Calculated properties

Q: What does r2SCAN+U shifted to the HSE06 gap give for CrF6MnRb (space group P312, No. 149)?
A: The long-wavelength refractive index is 1.43, the optical permittivity ε_opt is 2.06, the index of refraction at 589 nm is 1.44, the double refraction at long wavelengths is 0.020, the birefringence Δn at 589 nm is 0.022 and the Abbe number Vd is 66.